{"compound": "GaP", "system": "S–S defect pair (S_P–S_P), charge +1, spin 1/2, about C2v symmetry, nucleus: P with 4 Ga at 2.35 to 2.36 Å, 9.75 Å from the atom with the most spin, mean of 2 alike", "method": "r²SCAN on HSE06 geometries", "remark": "this charge is never the stable one; rough, as it's sensitive to the k-mesh; the isotropic part lacks core polarization", "³¹P isotropic hyperfine interaction a_iso [MHz]": 36.9, "³¹P anisotropic hyperfine coupling constant b (A∥ = a + 2b) [MHz]": 1.05}
{"compound": "HfSiO4", "space_group": "I41/amd", "system": "N on O's site next to P on Si's site, charge -1, spin 1/2, about C1 symmetry, nucleus: P with 3 O at 1.55 to 1.58 Å and 1 N at 1.56 Å, part of the defect, 3.65 Å from the atom with the most spin", "method": "HSE06", "remark": "this charge is never the stable one; the isotropic part lacks core polarization", "³¹P isotropic hyperfine interaction a_iso [MHz]": 3.38, "³¹P anisotropic hyperfine coupling constant b (A∥ = a + 2b) [MHz]": 3.34}
{"compound": "InP", "system": "vacancy–H defect pair (V_In–H_i), charge -1, spin 1/2, about Cs symmetry, nucleus: P with 4 In at 2.56 to 2.57 Å, 4.05 Å from the atom with the most spin", "method": "HSE06", "remark": "the isotropic part lacks core polarization", "³¹P isotropic hyperfine interaction a_iso [MHz]": 29.9, "³¹P anisotropic hyperfine coupling constant b (A∥ = a + 2b) [MHz]": 14.9}